Compound  System  Method  Remark  Energy relative to 0.812 rock-salt MgO + 0.188 wurtzite BeO [meV per formula unit]
cell of 16 MgO formula units in the NaCl structure with 3 Be substituting for Mg  minimum-energy configuration among those examined, at zero applied stress  r²SCAN+rVV10  not checked against measurements  231.2